- AlCl3 adsorbed on the Rh (211) facet: optB88-vdW//rev-vdW-DF2 (remark: the same calculation in rev-vdW-DF2 missed its lab check on binding energies; some starts fell apart, so it may be short-lived) ΔG of adsorption at 200 °C and a pressure of 10 Pa, harmonic adsorbate model -1.68 eV, ΔG of adsorption at 300 °C and a pressure of 10 Pa, harmonic adsorbate model -1.43 eV, ΔG of adsorption at 400 °C and a pressure of 10 Pa, harmonic adsorbate model -1.18 eV
- H2 adsorbate on TaSi2(10-12), Si-terminated: optB88-vdW//rev-vdW-DF2 (remark: the same calculation in rev-vdW-DF2 missed its lab check on binding energies) ΔG of adsorption at 200 °C and a pressure of 10 Pa, harmonic adsorbate model 0.60 eV, ΔG of adsorption at 300 °C and a pressure of 10 Pa, harmonic adsorbate model 0.72 eV, ΔG of adsorption at 400 °C and a pressure of 10 Pa, harmonic adsorbate model 0.85 eV
- Al(acetylacetonate)(CH3)2/Al3Sc(111) (Al/Sc-terminated), acac: acetylacetonate: rev-vdW-DF2 (remark: this method missed its lab check on binding energies) ΔG of adsorption at 200 °C and a pressure of 10 Pa, harmonic adsorbate model 0.03 eV, ΔG of adsorption at 300 °C and a pressure of 10 Pa, harmonic adsorbate model 0.35 eV, ΔG of adsorption at 400 °C and a pressure of 10 Pa, harmonic adsorbate model 0.68 eV
- RuO2 adsorbed on the Ru (0001) facet: optB88-vdW//rev-vdW-DF2 (remark: the same calculation in rev-vdW-DF2 missed its lab check on binding energies) ΔG of adsorption at 200 °C and a pressure of 10 Pa, harmonic adsorbate model -3.56 eV, ΔG of adsorption at 300 °C and a pressure of 10 Pa, harmonic adsorbate model -3.28 eV, ΔG of adsorption at 400 °C and a pressure of 10 Pa, harmonic adsorbate model -3.00 eV
- SiH2Br2 adsorbate on the silicon-terminated (112) face of tetragonal-phase MoSi2: r²SCAN+rVV10//rev-vdW-DF2 (remark: the same calculation in rev-vdW-DF2 missed its lab check on binding energies) ΔG of adsorption at 200 °C and a pressure of 10 Pa, harmonic adsorbate model 0.75 eV, ΔG of adsorption at 300 °C and a pressure of 10 Pa, harmonic adsorbate model 1.00 eV, ΔG of adsorption at 400 °C and a pressure of 10 Pa, harmonic adsorbate model 1.24 eV
- cyclo[C(CH2)CHCHCHCH] adsorbate on PtSi(011) with Si termination (axes b < a < c): r²SCAN+rVV10//rev-vdW-DF2 (remark: the same calculation in rev-vdW-DF2 missed its lab check on binding energies) ΔG of adsorption at 200 °C and a pressure of 10 Pa, harmonic adsorbate model -1.86 eV, ΔG of adsorption at 300 °C and a pressure of 10 Pa, harmonic adsorbate model -1.57 eV, ΔG of adsorption at 400 °C and a pressure of 10 Pa, harmonic adsorbate model -1.29 eV
- AlF3 adsorbed on Mo(110): rev-vdW-DF2 (remark: this method missed its lab check on binding energies) ΔG of adsorption at 200 °C and a pressure of 10 Pa, harmonic adsorbate model -0.71 eV, ΔG of adsorption at 300 °C and a pressure of 10 Pa, harmonic adsorbate model -0.46 eV, ΔG of adsorption at 400 °C and a pressure of 10 Pa, harmonic adsorbate model -0.22 eV
- C6H6 adsorbed on the Cu (111) facet: rev-vdW-DF2 (remark: this method missed its lab check on binding energies) ΔG of adsorption at 200 °C and a pressure of 10 Pa, harmonic adsorbate model 0.52 eV, ΔG of adsorption at 300 °C and a pressure of 10 Pa, harmonic adsorbate model 0.73 eV, ΔG of adsorption at 400 °C and a pressure of 10 Pa, harmonic adsorbate model 0.94 eV
- N2O adsorbed on the W (110) facet: optB88-vdW//rev-vdW-DF2 (remark: the same calculation in rev-vdW-DF2 missed its lab check on binding energies; some starts fell apart, so it may be short-lived) ΔG of adsorption at 200 °C and a pressure of 10 Pa, harmonic adsorbate model 0.37 eV, ΔG of adsorption at 300 °C and a pressure of 10 Pa, harmonic adsorbate model 0.59 eV, ΔG of adsorption at 400 °C and a pressure of 10 Pa, harmonic adsorbate model 0.80 eV
- CH3CHCH2 on Ni-terminated delta-Ni2Si(100) (axes b < a < c): r²SCAN+rVV10//rev-vdW-DF2 (remark: the same calculation in rev-vdW-DF2 missed its lab check on binding energies) ΔG of adsorption at 200 °C and a pressure of 10 Pa, harmonic adsorbate model -0.27 eV, ΔG of adsorption at 300 °C and a pressure of 10 Pa, harmonic adsorbate model -0.02 eV, ΔG of adsorption at 400 °C and a pressure of 10 Pa, harmonic adsorbate model 0.23 eV
- dmbd adsorbed on Ru/Si-terminated CsCl-type RuSi(110), dmbd: 2,3-dimethylbutadiene: optB88-vdW//rev-vdW-DF2 (remark: the same calculation in rev-vdW-DF2 missed its lab check on binding energies) ΔG of adsorption at 200 °C and a pressure of 10 Pa, harmonic adsorbate model 0.05 eV, ΔG of adsorption at 300 °C and a pressure of 10 Pa, harmonic adsorbate model 0.34 eV, ΔG of adsorption at 400 °C and a pressure of 10 Pa, harmonic adsorbate model 0.64 eV
- H2 on the Co/Si-terminated (100) surface of CoSi: optB88-vdW//rev-vdW-DF2 (remark: the same calculation in rev-vdW-DF2 missed its lab check on binding energies) ΔG of adsorption at 200 °C and a pressure of 10 Pa, harmonic adsorbate model 0.42 eV, ΔG of adsorption at 300 °C and a pressure of 10 Pa, harmonic adsorbate model 0.62 eV, ΔG of adsorption at 400 °C and a pressure of 10 Pa, harmonic adsorbate model 0.82 eV